{"compound": "NiRu", "space_group": "P4/mmm", "method": "PBEsol", "wavenumber of the lowest-lying optical phonon at the Brillouin zone centre (negative if imaginary) [cm^-1]": 185.0}
{"compound": "Hg2CuSbS4", "space_group": "I-42m", "method": "r2SCAN", "wavenumber of the lowest-lying optical phonon at the Brillouin zone centre (negative if imaginary) [cm^-1]": 18.98}
{"compound": "Ta2Co", "space_group": "I4/mcm", "system": "-3% biaxial strain in the (001) plane, other dimensions held", "method": "HSE06", "wavenumber of the lowest-lying optical phonon at the Brillouin zone centre (negative if imaginary) [cm^-1]": 113.5}
{"compound": "LaPt4Al3", "space_group": "R-3m", "system": "+1.5% biaxial strain in the (11-20) plane", "method": "PET-OMat-S (machine-learned potential)", "wavenumber of the lowest-lying optical phonon at the Brillouin zone centre (negative if imaginary) [cm^-1]": 58.42}
{"compound": "Ir3Ni", "space_group": "R-3m", "method": "r2SCAN", "remark": "doubtful", "wavenumber of the lowest-lying optical phonon at the Brillouin zone centre (negative if imaginary) [cm^-1]": 78.10}
{"compound": "BaIn2S2Se2", "space_group": "Cccm", "method": "PET-OMAD-S (machine-learned potential)", "wavenumber of the lowest-lying optical phonon at the Brillouin zone centre (negative if imaginary) [cm^-1]": 41.12, "average κL at 300 K [W/m·K]": 2.001, "isotopically pure lattice thermal conductivity κ_pure at 300 K, averaged over x, y and z [W/m·K]": 2.016}
{"compound": "Sn3Si7", "space_group": "I-4m2, No. 119", "system": "ε_biax = -1.5% in the (001) plane, all other strains zero", "method": "GFN1-xTB (tight binding)", "wavenumber of the lowest-lying optical phonon at the Brillouin zone centre (negative if imaginary) [cm^-1]": -27.61}
{"compound": "Li7TaO6", "space_group": "R3, No. 146", "method": "r2SCAN", "wavenumber of the lowest-lying optical phonon at the Brillouin zone centre (negative if imaginary) [cm^-1]": 188.5, "average high-frequency dielectric constant": 3.236, "static refractive index n(0) averaged over directions": 1.799, "Δn (ne − no)": 0.039}
{"compound": "TaSi", "space_group": "Cmcm, No. 63", "method": "r2SCAN", "wavenumber of the lowest-lying optical phonon at the Brillouin zone centre (negative if imaginary) [cm^-1]": 141.8}
{"compound": "AuSnSb2", "space_group": "Cmmm, No. 65", "system": "pressure: 2 GPa", "method": "r2SCAN", "wavenumber of the lowest-lying optical phonon at the Brillouin zone centre (negative if imaginary) [cm^-1]": 64.33}
{"compound": "NaAlS2", "space_group": "R-3m, No. 166", "system": "cell parameters taken from AgAlS2", "method": "r²SCAN+D4", "wavenumber of the lowest-lying optical phonon at the Brillouin zone centre (negative if imaginary) [cm^-1]": -160.1, "average high-frequency dielectric constant": 4.761, "static refractive index n(0) averaged over directions": 2.182, "Δn (ne − no)": -0.192}
{"compound": "MnAu4", "space_group": "I4/m, No. 87", "method": "r2SCAN", "wavenumber of the lowest-lying optical phonon at the Brillouin zone centre (negative if imaginary) [cm^-1]": 58.36}